First-principles data

Nb2B3 in Cmcm, (010) surface, ending in Nb over B | r²SCAN | tensile surface stress averaged over directions 5.2 N/m
monoclinic SbTe2Se6 (10-1) in C2/m, top layer Se, then Se, Te, Se and Sb | r2SCAN+rVV10 | tensile surface stress averaged over directions 0.2 N/m